First-principles data

- monoclinic ordered Zr₀.₅Ti₀.₅Se₂ (P2/m, monoclinic), -3% uniaxial strain parallel to [010]: rVV10 DOS within ~0.2 eV of EF 0.217 states/eV per atom, total energy per atom referenced to zero strain 6.884 meV/atom, uniaxial tensile stress (negative in compression) -2.965 GPa
- cubic intermetallic RuZn₇ (Fm-3m, cubic): PET-MAD-S 1.6 (machine-learned potential) volume per atom 13.8 A^3/atom